Crystal	Case	Theory	Shortest N-W distance from the solute [Å]	Bader partial charge of the N impurity atom [e]	Voronoi volume VV of solute N [Å3]
W Σ7 (321)[-111] symmetric tilt GB (bcc) containing N	site of lowest segregation energy, one solute atom per 0.94 nm²	r2SCAN	2.02	-1.53	11.5